Calculated properties

Crystal	Space group	Case	Functional	Remark	Isotropic ¹³C hyperfine coupling a [MHz]	Axial ¹³C hyperfine coupling b (A∥ = a + 2b) [MHz]
C	Fd-3m	Co on C's site, charge -1, spin 1, about C3v symmetry, nucleus: C with 3 C at 1.51 to 1.52 Å and 1 Co at 1.76 Å, 1.76 Å from the atom with the most spin	r²SCAN on HSE06 geometries	in a test radical the isotropic part was over 25% off the all-electron value	-17.6	-1.64